crystal & space group & theory & result \\
\hline
MgSnP2 & I-42d & PBEsol, quasi-harmonic to first order & mean linear thermal expansion at 300 K by PBEsol 4.0 10⁻⁶/K; mean linear thermal expansion from 300 to 1000 K by PBEsol 4.9 10⁻⁶/K; mean Grüneisen parameter at 300 K by PBEsol 0.49; thermal pressure coefficient at 300 K by PBEsol 0.72 MPa/K \\
CrMnAsO$_6$ & P312, #149 & r2SCAN & net moment 0.00 μB/atom \\
CrLi$_2$O$_4$ & I-42d, #122 & r2SCAN+U & theoretical band gap 2.92 eV \\
IrCo & P4/mmm, #123 & r2SCAN & shear modulus 146 GPa; Young's modulus 368 GPa \\